DFT results

CCSD(T)//ωB97X-D3(BJ) run on the gas-phase dissociative electron attachment e⁻ + NiI(NH2) → Ni(NH2) + I⁻ (remark: not checked against measurements; spin-contaminated) finished: thermochemical threshold at 0 K = 0.00 eV
DD-r²SCAN run on corundum (Al₂O₃), Oᵢ-C_Al, most stable configuration of each charge state (remark: not checked against measurements) finished: Ω_rel for q = -1 with EF at the valence-band maximum = 14.6 Å3, relaxation volume in charge state -1 with the Fermi level at the conduction band minimum = 6.5 Å3, change in formation energy per unit tensile biaxial strain in the (001) plane for charge state -1 with the Fermi level at the valence band maximum = -619 meV/%, strain derivative of the defect formation energy for uniaxial stress along [100] (tensile strain positive), charge state -1, EF at the VBM, minimum over defect orientations = -264 meV/%, upper limit over orientations of the formation energy vs. tensile strain slope, uniaxial stress along [100], charge -1, Fermi energy at the valence band edge = -153 meV/%
r²SCAN+rVV10//rev-vdW-DF2 run on RhF adsorbed on Rh(111) precovered with 6.0 N per nm², 1.01 nm² cell (remark: the same calculation in rev-vdW-DF2 missed its lab check on clean surfaces; the layer has a lower arrangement that the search missed; the slab's lower magnetic state isn't used) finished: energy of formation from Rh(s), HF(g) and H₂(g) = 1.10 eV, adsorption energy penalty vs. the clean surface (positive = weaker binding) = 0.08 eV
transition-state theory on rev-vdW-DF2//r²SCAN+rVV10 run on β-Si₃N₄(0001) with 6.0 OH/nm² and 6.0 NH/nm², reaction O-H* + HfCl4 → O-HfCl3* + HCl at a full inhibitor layer of bis(dimethylamino)dimethylsilane (bound by SiMe2(NMe2)2 + H* → SiC4H12N* + C2H7N; 2.0 per nm²), at a gas pressure of 10 Pa, in a 1.50 nm² simulation cell (remark: not checked against measurements; the slab has a lower form; with estimated vibrations) finished: log10 of the net rate per site in s⁻¹ at 150 °C, ignoring competing reactions = -10.5, log10 of the net rate per site in s⁻¹ at 250 °C, ignoring competing reactions = -8.7, log10 of the net rate per site in s⁻¹ at 350 °C, ignoring competing reactions = -7.5
optB88-vdW on rev-vdW-DF2 geometries run on (0001) plane of low quartz (α-SiO₂) with a silanol number of 9.7 OH/nm² (all geminal), ordered monolayer of the silanetriol C11H26O3Si (O-H* + R-Si(OH)3 → O-Si(OH)2R* + H2O, R = undecyl), molecular coverage 3.25 nm⁻², 2 per periodic cell (remark: not checked against measurements; the silanes aren't cross-linked; includes a rearrangement of the surface) finished: energy change per molecule on reaction of the gas with the uncoated surface (negative if energy is released) = -1.67 eV
r²SCAN+rVV10 run on RuCp2 adsorbed on amorphous HfO2 with 6.7 OH per nm², coverage 0.84 per nm², intact (remark: not checked against measurements; one small patch, and a learned potential made the glass) finished: binding energy to the surface (negative if bound) = -1.05 eV
r²SCAN+rVV10 run on adsorbed O adatom on a free-standing single puckered layer of GeS (remark: the same atoms are lower as another defect; depends on the cell's size; not checked against measurements) finished: binding energy of the free neutral atom to the sheet (positive if bound) = 4.54 eV
r²SCAN run on amorphous InGaZnO4 of low density (5.53 g/cm³), O atom (bonded to 2 Ga and 1 Zn; 2.57 Å from the defect) at interstitial H (charge -1; as H on metal; nearest metals Zn at 1.7 Å, Ga at 1.8 Å, Zn at 2.2 Å, Ga at 2.9 Å and Ga at 3.1 Å) (remark: not checked against measurements; a learned potential made the glass; usually not the lowest form at this charge; without the cell's charged background, about 0.2 eV higher per unit of positive charge; with the core hole its sign may differ) finished: O 1s XPS binding energy shift (initial-state approximation) referenced to the mean of all O sites in the defect-free film = -0.05 eV, defect-induced initial-state shift in the O 1s binding energy of the same atom = -0.25 eV
LAK + Landauer transport run on F at the Σ11 (113)[1-10] symmetric tilt grain boundary in fcc Cu, substituting for Cu, 3.14 solute atoms per nm² (remark: the same calculation in r2SCAN missed its lab check on pure metals' clean boundaries; may not be converged) finished: ΔγGB (specific resistance change from the clean GB) = 0.319 fΩ m², specific resistance = 0.386 fΩ m², mean electron reflection probability = 30.4 %, Landauer G/A = 0.7880 ×10¹⁵ S/m²
transition-state theory on rev-vdW-DF2//r²SCAN+rVV10 (no better than guessing on published processes) run on amorphous MoO3 with 4.1 OH per nm² (a model of molybdenum's native oxide) versus amorphous SiO2 with 4.1 OH per nm², initial uptake of MoCl5 after the inhibitor trimethoxy(propyl)silane (100 Pa; a full layer wherever it stays), precursor at 10 Pa (remark: this method missed its lab check on sticking probabilities; first steps on ideal surfaces, not a film's selectivity; one patch of a glass that a learned potential made; the limits are for a further step that takes 1 s or no time; the slab has a lower form; this approach missed its lab check on selectivity; uptake on SiO2 may be too low; uptake on oxidised Mo is rough) finished: lower-bound estimate of the decadic logarithm of the uptake-rate ratio of oxidised Mo to SiO₂ at 250 °C = -1.5, lower-bound estimate of the decadic logarithm of the uptake-rate ratio of oxidised Mo to SiO₂ at 400 °C = -1.1, lower-bound estimate of the decadic logarithm of the uptake-rate ratio of oxidised Mo to SiO₂ at 550 °C = -0.9, log10 of the oxidized-Mo/SiO₂ uptake rate ratio, upper limit, at 250 °C = 1.9, log10 of the oxidized-Mo/SiO₂ uptake rate ratio, upper limit, at 400 °C = 2.2, log10 of the oxidized-Mo/SiO₂ uptake rate ratio, upper limit, at 550 °C = 2.0
HSE06 ΔSCF on r²SCAN+rVV10 geometries run on dimerized Si(100) (2×1) fully covered by OH/H pairs, one per dimer, with the OH groups in line along one side of the row, O atom (in ClMoO2; bonded to Mo; one of 2 alike) of the adsorbed product of the step O-H* + MoO2Cl2 → O-MoO2Cl* + HCl, coverage 0.85 × 10¹⁴ cm⁻² (remark: not checked against measurements; the product may have lower forms; less sure, as electrons probably drifted into a level that the hole pulls down) finished: O 1s core-level shift with respect to Mo-bound O in gaseous MoO₂Cl₂ = -2.99 eV
r²SCAN+rVV10 run on free-standing h-BN monolayer with one six-membered ring removed, plus one Ta adatom, relaxed adsorption geometry (remark: this method missed its lab check) finished: magnitude of z relative to the sheet midplane = 0.00 Å
optB88-vdW on rev-vdW-DF2 geometries run on unmodified molybdenum (110), ordered monolayer of the alkyne C10H18 (R-C≡CH → RCC* + ½ H2, R = octyl), molecular coverage 4.09 nm⁻², 2 per periodic cell (remark: not checked against measurements; noisy by about 0.05 eV) finished: surface work function prior to functionalisation = 4.85 eV
harmonic transition-state theory on rev-vdW-DF2 run on surface step W(CH₃)Cl₄* + H* → WCl₄* + CH₄* on the (110) face of tungsten (remark: this method missed its lab check on barriers; the path may rise further; only an estimate, as no saddle converged) finished: base-10 logarithm of the per-site forward rate constant in s⁻¹ at 200 °C and unit coverages = -1.7, base-10 logarithm of the per-site forward rate constant in s⁻¹ at 300 °C and unit coverages = 1.0, base-10 logarithm of the per-site forward rate constant in s⁻¹ at 400 °C and unit coverages = 2.8, log₁₀(k_−1/s⁻¹), reverse step, per site with θ = 1 for each reacting adsorbate, T = 300 °C = 0.5
CCSD(T)//PBE0-D3(BJ) run on gas-phase reaction SiH3Me + NH3 → SiH2Me(NH2) + H2 (remark: not checked against measurements; the barrier from the reactants' complex may be much higher) finished: HTS − ΣH(separated reactants) at 298 K, one step = 177.5 kJ/mol
transition-state theory on HSE06-D3(BJ)//r²SCAN+rVV10 run on amorphous TiO₂ film surface with an areal OH density of 4.1/nm², reaction C4H12NOSi* + H2O → C4H13NOSi + OH* at a full inhibitor layer of bis(dimethylamino)dimethylsilane (bound by SiMe2(NMe2)2 + H* → SiC4H12N* + C2H7N; 2.0 per nm²), at a gas pressure of 10 Pa, in a 1.46 nm² simulation cell (remark: r2SCAN+rVV10 missed its lab check on layers' densities and losses; a higher saddle may lie on the way; one patch of a glass that a learned potential made; the loss may only thin the layer) finished: log10 of the net rate per site in s⁻¹ at 150 °C, ignoring competing reactions = -6.8, log10 of the net rate per site in s⁻¹ at 250 °C, ignoring competing reactions = -5.5, log10 of the net rate per site in s⁻¹ at 350 °C, ignoring competing reactions = -4.6, log10 of the net rate per site in s⁻¹ at 450 °C, ignoring competing reactions = -3.9